Computed values

Q: What does rev-vdW-DF2 give for an ordered monolayer of the carboxylic acid C19H38O2 (R-COOH → RCOO* + ½ H2, R = octadecyl) on bare Ag(111) surface (remark: this kind of calculation missed its lab check)?
A: The surface density that minimises the energy per adsorbed molecule (3.97, 4.63 and 5.56 compared) is 5.56 molecules/nm².

Task: estimate the optB88-vdW on rev-vdW-DF2 geometries result for an ordered monolayer of the alcohol C12H26O (R-OH → RO* + H*, R = dodecyl, H* on a surface anion) on bare (-111)-oriented monoclinic HfO2 surface (remark: this kind of calculation missed its lab check; at one density or more, protons moved, so the layer isn't quite the equation's product).
Answer: packing density with the lower energy per molecule (2.29 vs. 4.58) 2.29 molecules/nm²

Q: What does optB88-vdW on rev-vdW-DF2 geometries give for an ordered monolayer of the sulfonic acid C18H38O3S (R-SO3H → RSO3* + ½ H2, R = octadecyl) on bare Cu(100) surface (remark: this kind of calculation missed its lab check)?
A: The surface density that minimises the energy per adsorbed molecule (3.94, 4.51 and 5.26 compared) is 4.51 molecules/nm².

Q: What does r2SCAN+rVV10 on rev-vdW-DF2 geometries give for an ordered monolayer of the thiol C8H18S (R-SH → RS* + H*, R = octyl, H* on a surface anion) on bare wurtzite ZnO(10-10) (remark: this kind of calculation missed its lab check)?
A: The surface density that minimises the energy per adsorbed molecule (2.98, 3.98 and 4.47 compared) is 2.98 molecules/nm².

Q: What does optB88-vdW on rev-vdW-DF2 geometries give for an ordered monolayer of the carboxylic acid C7H6O2 (R-COOH → RCOO* + ½ H2, R = phenyl) on bare Co(0001) surface (remark: this kind of calculation missed its lab check)?
A: The surface density that minimises the energy per adsorbed molecule (3.17, 3.81 and 4.76 compared) is 4.76 molecules/nm².

Task: estimate the rev-vdW-DF2 result for an ordered monolayer of the alcohol C4H10O (R-OH → RO* + H*, R = butyl, H* on a surface anion) on pristine anatase TiO2(101) (remark: this kind of calculation missed its lab check; at one density or more, protons moved, so the layer isn't quite the equation's product).
Answer: surface density that minimises the energy per adsorbed molecule (2.58, 3.45 and 5.17 compared) 3.45 molecules/nm²

Task: estimate the rev-vdW-DF2 result for an ordered monolayer of the silanetriol C11H26O3Si (O-H* + R-Si(OH)3 → O-Si(OH)2R* + H2O, R = undecyl) on α-quartz SiO2(0001) with 9.7 geminal silanols per nm² (remark: this kind of calculation missed its lab check; the silanes aren't cross-linked; at one density or more, includes a rearrangement of the surface).
Answer: packing density with the lower energy per molecule (3.25 vs. 4.87) 4.87 molecules/nm²

Q: What does optB88-vdW on rev-vdW-DF2 geometries give for an ordered monolayer of the alkyne C14H26 (Si-H* + R-C≡CH → Si-CH=CHR*, R = dodecyl) on Si(111) with every atop Si site capped by one H atom (remark: this kind of calculation missed its lab check)?
A: The surface density that minimises the energy per adsorbed molecule (3.13, 3.91 and 5.21 compared) is 3.91 molecules/nm².

Q: What does BEEF-vdW on rev-vdW-DF2 geometries give for an ordered monolayer of the sulfonic acid C4H10O3S (R-SO3H → RSO3* + H*, R = butyl, H* on a surface anion) on bare monoclinic WO3(001) (remark: this kind of calculation missed its lab check; at one density or more, protons moved, so the layer isn't quite the equation's product)?
A: The packing density with the lower energy per molecule (1.84 vs. 3.69) is 1.84 molecules/nm².

Task: estimate the rev-vdW-DF2 result for an ordered monolayer of the thiol C18H38S (R-SH → RS* + H*, R = octadecyl, H* on a surface anion) on clean AlN(10-10) (remark: this kind of calculation missed its lab check).
Answer: surface density that minimises the energy per adsorbed molecule (2.59, 3.24 and 4.32 compared) 2.59 molecules/nm²

Q: What does optB88-vdW on rev-vdW-DF2 geometries give for an ordered monolayer of the alcohol C8H18O (R-OH → RO* + H*, R = octyl, H* on a surface anion) on bare α-Al2O3(0001) (remark: this kind of calculation missed its lab check; at one density or more, protons moved, so the layer isn't quite the equation's product; at one density or more, a surface atom has sunk, which raises the work function, and another form may be as low)?
A: The surface density that minimises the energy per adsorbed molecule (2.56, 3.41 and 5.11 compared) is 5.11 molecules/nm².

Q: What does rev-vdW-DF2 give for an ordered monolayer of the alkyne C8H6 (R-C≡CH → RCC* + ½ H2, R = phenyl) on bare Ru(0001) (remark: this kind of calculation missed its lab check)?
A: The surface density that minimises the energy per adsorbed molecule (3.17, 3.97 and 4.54 compared) is 3.97 molecules/nm².

Task: estimate the r2SCAN+rVV10 on rev-vdW-DF2 geometries result for an ordered monolayer of the thiol C2H6S (R-SH → RS* + ½ H2, R = ethyl) on clean TiN(100) (remark: this kind of calculation missed its lab check).
Answer: surface density that minimises the energy per adsorbed molecule (3.2, 3.74 and 4.48 compared) 3.20 molecules/nm²

Q: What does r2SCAN+rVV10 on rev-vdW-DF2 geometries give for an ordered monolayer of the thiol C2H6S (R-SH → RS* + ½ H2, R = ethyl) on bare Ta(110) surface (remark: this kind of calculation missed its lab check)?
A: The surface density that minimises the energy per adsorbed molecule (3.72, 4.35 and 5.21 compared) is 3.72 molecules/nm².

Task: estimate the optB88-vdW on rev-vdW-DF2 geometries result for an ordered monolayer of the phosphonic acid C10H6F17O3P (R-PO(OH)2 → RPO3H* + H*, R = 1H,1H,2H,2H-perfluorodecyl, H* on a surface anion) on clean Cu2O(111) (remark: this kind of calculation missed its lab check; a non-stoichiometric surface may be more stable; at one density or more, includes a rearrangement of the surface; at one density or more, a proton has passed between the heads, so the equation gives their average form; at one density or more, protons moved, so the layer isn't quite the equation's product).
Answer: surface density that minimises the energy per adsorbed molecule (1.61, 2.15 and 3.23 compared) 3.23 molecules/nm²

Q: What does optB88-vdW on rev-vdW-DF2 geometries give for an ordered monolayer of the carboxylic acid C13H26O2 (R-COOH → RCOO* + ½ H2, R = dodecyl) on bare Au(111) surface (remark: this kind of calculation missed its lab check; without the herringbone reconstruction)?
A: The surface density that minimises the energy per adsorbed molecule (3.92, 4.58 and 5.49 compared) is 5.49 molecules/nm².

Q: What does rev-vdW-DF2 give for an ordered monolayer of the carboxylic acid C7H6O2 (R-COOH → RCOO* + ½ H2, R = phenyl) on bare W(110) surface (remark: this kind of calculation missed its lab check; at one density or more, a carboxylate has bent over, and binds through its carbon too)?
A: The surface density that minimises the energy per adsorbed molecule (3.54, 4.04 and 4.72 compared) is 3.54 molecules/nm².

Task: estimate the r2SCAN+rVV10 on rev-vdW-DF2 geometries result for an ordered monolayer of the silanetriol C12H28O3Si (O-H* + R-Si(OH)3 → O-Si(OH)2R* + H2O, R = dodecyl) on (0001) face of beta-Si3N4 covered with 6.0 OH and 6.0 NH per nm² (remark: this kind of calculation missed its lab check; the silanes aren't cross-linked).
Answer: packing density with the lower energy per molecule (2 vs. 4) 2.00 molecules/nm²

Q: What does r2SCAN+rVV10 on rev-vdW-DF2 geometries give for an ordered monolayer of the carboxylic acid C19H38O2 (R-COOH → RCOO* + ½ H2, R = octadecyl) on bare Mo(110) surface (remark: this kind of calculation missed its lab check; at one density or more, a carboxylate has bent over, and binds through its carbon too)?
A: The surface density that minimises the energy per adsorbed molecule (3.58, 4.09 and 4.77 compared) is 3.58 molecules/nm².